DFT results

r²SCAN+rVV10 gives β-BeO2H2(001) deposited on hexagonal CuI(10-10) a work of separation (WoS) of 0.143 J/m², a shortest nearest-neighbor distance across the interface of 2.10 angstrom and a potential step due to the interface dipole of -0.779 eV.

r²SCAN+rVV10 gives orthorhombic BaI2(001) deposited on TiO2(101) (P42/mnm) a work of separation (WoS) of 0.623 J/m², a shortest nearest-neighbor distance across the interface of 2.70 angstrom and a potential step due to the interface dipole of -0.427 eV.

r²SCAN+rVV10 gives rock-salt LaBi(100) deposited on tetragonal MoO2(100) a work of separation (WoS) of 1.24 J/m², a shortest nearest-neighbor distance across the interface of 2.35 angstrom and a Φ(LaBi) − Φ(MoO2) of -2.39 eV.

r²SCAN+rVV10 predicts that tetragonal Bi2O2Se(103) deposited on cubic Ge(110) has a work of separation (WoS) of 1.09 J/m², a shortest nearest-neighbor distance across the interface of 1.82 angstrom and a potential step due to the interface dipole of -0.636 eV.

r²SCAN+rVV10 gives F-43m GaP(110) on C2/c Nb2O5(100) a work of separation (WoS) of 0.407 J/m², a shortest nearest-neighbor distance across the interface of 1.67 angstrom and a potential step due to the interface dipole of -0.556 eV.

r²SCAN+rVV10 predicts that I4/mmm Pa(101) on Fm-3m Au(111) has a work of separation (WoS) of 3.34 J/m², a shortest nearest-neighbor distance across the interface of 2.94 angstrom and a Φ(Pa) − Φ(Au) of -1.69 eV.

r²SCAN+rVV10 predicts that Td-WTe2(001) deposited on cubic BeSe(111)B, lattice match 4 (remark: this method failed a lab check: work of separation) has a work of separation (WoS) of 0.463 J/m².

r²SCAN+rVV10 gives orthorhombic Ca2Si(100) deposited on zircon-type ZrSiO4(110) a work of separation (WoS) of 0.837 J/m², a shortest nearest-neighbor distance across the interface of 2.23 angstrom and a potential step due to the interface dipole of -1.34 eV.

r²SCAN+rVV10 gives bcc Li(100) deposited on hexagonal NiSb(10-10) a work of separation (WoS) of 1.91 J/m², a shortest nearest-neighbor distance across the interface of 2.50 angstrom and a Φ(Li) − Φ(NiSb) of -1.66 eV.

r²SCAN+rVV10 predicts that tetragonal CdZnTe2(112) [zincblende (110)] deposited on trigonal Tm2O2S(0001) has a work of separation (WoS) of 0.337 J/m², a shortest nearest-neighbor distance across the interface of 2.06 angstrom and a potential step due to the interface dipole of 0.529 eV.

r²SCAN+rVV10 gives hexagonal Zr(10-11) deposited on orthorhombic ZrPtGe(001) a work of separation (WoS) of 4.26 J/m², a shortest nearest-neighbor distance across the interface of 2.58 angstrom and a Φ(Zr) − Φ(ZrPtGe) of -1.01 eV.

r²SCAN+rVV10 predicts that rhombohedral Sr2NI(0001) deposited on monoclinic Al2O3(100) has a work of separation (WoS) of 0.172 J/m², a shortest nearest-neighbor distance across the interface of 3.48 angstrom and a potential step due to the interface dipole of -0.231 eV.

r²SCAN+rVV10 predicts that cubic GaP(110) deposited on monoclinic Sc2Si2O7(110) has a work of separation (WoS) of 0.469 J/m², a shortest nearest-neighbor distance across the interface of 2.12 angstrom and a potential step due to the interface dipole of 0.742 eV.

r²SCAN+rVV10 gives hexagonal Cd(0001) deposited on CsCl-type NdHg(111) a work of separation (WoS) of 1.64 J/m², a shortest nearest-neighbor distance across the interface of 3.08 angstrom and a Φ(Cd) − Φ(NdHg) of 1.21 eV.

r²SCAN+rVV10 predicts that fcc Au(111) deposited on orthorhombic BaSiN2(010) (remark: this method failed a lab check: work of separation) has a work of separation (WoS) of 0.906 J/m².

r²SCAN+rVV10 predicts that Pm-3m Ca3SnO(100) on P42/mnm MgTa2O6(100) has a work of separation (WoS) of 1.34 J/m², a shortest nearest-neighbor distance across the interface of 1.91 angstrom and a potential step due to the interface dipole of -2.88 eV.